Within r2SCAN meta-GGA, La4Sn3 (I-43d, No. 220) (elements: metals) is found to have a minimum site-exchange energy of two unlike atoms of 4.29 eV. Within G0W0 with spin-orbit coupling, PdHfS2 (P3m1, No. 156) is found to have a calculated band gap of 1.11 eV. Within HSE06 hybrid DFT, Te2SO7 (Pmn21) is found to have a calculated minimum vertical gap between the valence and conduction bands of 4.98 eV. Within r2SCAN meta-GGA, the (001) surface of IrPtB2 (Pmma) is found to have a work function of 5.05 eV. Within HSE06 hybrid DFT, CaO2 (I4/mcm) is found to have a calculated band gap of 4.82 eV. Within r2SCAN meta-GGA, Ba2Nb4O6N (I4/mmm, No. 139) is found to have a bulk modulus K of 163 GPa. Within r2SCAN meta-GGA, Ca18HfOsMo4O36 (P-3, No. 147) is found to have a net magnetization of 0.00 μ_B/atom. Within r2SCAN meta-GGA, Ge2MoN4 (P63/mmc) is found to have a calculated band gap of 1.16 eV.